DFT results

Task: estimate the PBEsol result for the ruthenium nickel silicide RuNiSi₄ (R3̄m) (external pressure of 9 GPa).
Answer: change in volume -4.748 %

Q: What does PBEsol give for Rb3CrBr6 (I4/mmm) (at 8 GPa)?
A: The change in volume is -22.86 %.

Task: estimate the PBE result for RuNbN2 (P3m1) (at 3 GPa).
Answer: change in volume -1.335 %

Q: What does PBEsol give for the cesium yttrium oxide CsYO₂ (P6₃/mmc) (external pressure of 6 GPa)?
A: The change in volume is -5.802 %.

Q: What does PBEsol give for the barium lead tin oxide BaPbSn₂O₆ (P4/mmm) (external pressure of 15 GPa)?
A: The change in volume is -7.625 %.

Q: What does PBE give for the hafnium zirconium oxide HfZr₂O₆ (P3̄m1) (external pressure of 4 GPa)?
A: The change in volume is -1.604 %.

Q: What does PBE give for the aluminum indium oxide AlInO₃ (R3c) (external pressure of 10 GPa)?
A: The change in volume is -5.408 %.

Task: estimate the PBEsol result for ordered SnHf₀.₅Ti₀.₅O₃ (I4mm) (external pressure of 12 GPa).
Answer: change in volume -7.563 %

Task: estimate the PBEsol result for the lead tin selenide PbSnSe₂ (R3̄m) (external pressure of 2 GPa).
Answer: change in volume -3.346 %

Task: estimate the PBE result for Co₂PI (P6̄m2) (external pressure of 10 GPa).
Answer: change in volume -7.743 %

Task: estimate the r²SCAN result for MnO₂ (manganese dioxide) (P4₂nm) (external pressure of 12 GPa).
Answer: change in volume -4.169 %

Task: estimate the PBE result for PbCdSeTe (R3m) (at 8 GPa).
Answer: change in volume -11.79 %

Q: What does PBE give for TlSe-type indium monotelluride (external pressure of 4 GPa)?
A: The change in volume is -13.19 %.

Q: What does rev-vdW-DF2 give for SiC (silicon carbide) (P3m1) (external pressure of 0.5 GPa)?
A: The change in volume is -0.564 %.

Q: What does rev-vdW-DF2 give for the calcium tin zinc oxide CaSnZnO₃ (P4mm) (external pressure of 4 GPa)?
A: The change in volume is -9.048 %.

Task: estimate the rev-vdW-DF2 result for WReTe4 (P-6m2) (at 3 GPa).
Answer: change in volume -6.924 %